Simulation summary

At the DFT (r2SCAN) level, TaRu3 in Pm-3m shows a net moment of 0.00 μB per atom.